Computed values

## sapphire (Al2O3), Er_{Al}
r2SCAN results
number of unpaired electrons outside 4f shells in charge state +1: 1
number of unpaired electrons outside 4f shells in charge state 0: 0.0